Computed values

1. fluorite-type PtAl2 [Fm-3m]: DFT-r2SCAN volumetric mass density 8.04 g/cc, formation energy with respect to competing phases -30 meV atom⁻¹, cohesive energy of the solid 5.25 eV atom⁻¹, density of states at the Fermi level 0.38 per eV per atom [lab value: density 7.963 g/cm³ (X-ray)]
2. Ba7Fe2KNb3O24Ti3 [P3m1, #156]: r2SCAN+U volumetric mass density 5.92 g/cc, formation energy with respect to competing phases 11 meV atom⁻¹
3. Be2GeSiN4 [I-42m]: DFT-r2SCAN volumetric mass density 4.16 g/cc, formation energy with respect to competing phases 5 meV atom⁻¹, cohesive energy of the solid 5.49 eV atom⁻¹
4. SSn2Te [Pmn21, #31]: DFT-r2SCAN volumetric mass density 5.52 g/cc, formation energy with respect to competing phases 36 meV atom⁻¹, cohesive energy of the solid 3.28 eV atom⁻¹
5. olivine-type lithium nickel phosphate: r2SCAN+U volumetric mass density 3.88 g/cc, formation energy with respect to competing phases -14 meV atom⁻¹
6. Be2NiRu [Fm-3m, #225]: DFT-r2SCAN volumetric mass density 7.63 g/cc, formation energy with respect to competing phases 66 meV atom⁻¹, cohesive energy of the solid 4.98 eV atom⁻¹, density of states at the Fermi level 0.48 per eV per atom
7. Al4Ti [I4/m, #87], NSP calculation: DFT-r2SCAN volumetric mass density 3.26 g/cc, cohesive energy of the solid 4.04 eV atom⁻¹, density of states at the Fermi level 0.649 per eV per atom
8. NaAu (sodium auride) [P63/mmc, #194]: r2SCAN+rVV10 volumetric mass density 7.42 g/cc, formation energy with respect to competing phases 74 meV atom⁻¹, cohesive energy of the solid 2.70 eV atom⁻¹, density of states at the Fermi level 0.27 per eV per atom
9. MnF2 (manganese(II) fluoride) [Pca21, #29]: r2SCAN+U volumetric mass density 4.35 g/cc, formation energy with respect to competing phases 7 meV atom⁻¹ [lab value: MnF2 (tetragonal, P42/mnm): density 3980 kg/m³ (298 K)]
10. PbTa2O6 [R-3m]: DFT-r2SCAN volumetric mass density 9.06 g/cc, formation energy with respect to competing phases -2 meV atom⁻¹, cohesive energy of the solid 6.74 eV atom⁻¹
11. AlIr3Si3 [P41212, #92]: DFT-r2SCAN volumetric mass density 10.85 g/cc, formation energy with respect to competing phases 88 meV atom⁻¹, cohesive energy of the solid 6.26 eV atom⁻¹
12. Hf2Nb3Cu2 [P4/nmm]: DFT-r2SCAN volumetric mass density 10.47 g/cc, formation energy with respect to competing phases 21 meV atom⁻¹, cohesive energy of the solid 5.77 eV atom⁻¹, density of states at the Fermi level 0.92 per eV per atom
13. HfTiO4 [C2/c]: DFT-r2SCAN volumetric mass density 7.70 g/cc, formation energy with respect to competing phases 6 meV atom⁻¹ [lab value: HfTiO4 (Pbcn): density 7.21 g/cm³]
14. PdPtSe2 [Pmmm, #47]: DFT-r2SCAN volumetric mass density 8.76 g/cc, formation energy with respect to competing phases 25 meV atom⁻¹, cohesive energy of the solid 4.08 eV atom⁻¹
15. Cu2Ga2SSe3 [C2, #5]: DFT-r2SCAN volumetric mass density 5.30 g/cc, formation energy with respect to competing phases 4 meV atom⁻¹, cohesive energy of the solid 3.61 eV atom⁻¹
16. BeMgSe2 [I-42d, #122]: r2SCAN+rVV10 volumetric mass density 3.76 g/cc, formation energy with respect to competing phases 53 meV atom⁻¹, cohesive energy of the solid 3.93 eV atom⁻¹
17. Na9RhSi6O18 [Pc]: r2SCAN+rVV10 volumetric mass density 3.30 g/cc, formation energy with respect to competing phases 79 meV atom⁻¹, cohesive energy of the solid 5.29 eV atom⁻¹
18. C15 Laves phase BaPd2: DFT-r2SCAN volumetric mass density 9.04 g/cc, formation energy with respect to competing phases -73 meV atom⁻¹, cohesive energy of the solid 4.06 eV atom⁻¹, density of states at the Fermi level 0.19 per eV per atom
19. Al4Ho5 [P63/mcm, #193]: DFT-r2SCAN volumetric mass density 7.04 g/cc, formation energy with respect to competing phases 67 meV atom⁻¹, density of states at the Fermi level 0.76 per eV per atom
20. AlBaGaN2Na2O2 [P2/m, #10]: DFT (LDA) volumetric mass density 4.75 g/cc, formation energy with respect to competing phases 42 meV atom⁻¹
21. Pd3S8 [R-3, #148]: DFT-r2SCAN volumetric mass density 4.74 g/cc, formation energy with respect to competing phases 57 meV atom⁻¹, cohesive energy of the solid 3.49 eV atom⁻¹, density of states at the Fermi level 0.39 per eV per atom
22. tetragonal Nb3Si: DFT-r2SCAN volumetric mass density 7.49 g/cc, formation energy with respect to competing phases 11 meV atom⁻¹, cohesive energy of the solid 6.47 eV atom⁻¹, density of states at the Fermi level 0.60 per eV per atom [lab value: density 7.52 g/cm³ (Ti3P type, from lattice parameters)]
23. GeSnTe2 [R3m, #160]: DFT-r2SCAN volumetric mass density 6.08 g/cc, formation energy with respect to competing phases 35 meV atom⁻¹, cohesive energy of the solid 3.05 eV atom⁻¹
24. MoNiB [Pnma]: DFT-r2SCAN volumetric mass density 8.98 g/cc, formation energy with respect to competing phases 15 meV atom⁻¹, cohesive energy of the solid 5.90 eV atom⁻¹, density of states at the Fermi level 0.59 per eV per atom